DFT results

We ran MACE-MPA-0+D3(BJ) (machine-learned potential) on cinnabar-type HgSe in P3221 (+3% biaxial strain in the (11-20) plane) and found that its lowest optical-branch frequency at the BZ center (negative for an imaginary mode) is 10.75 cm^-1.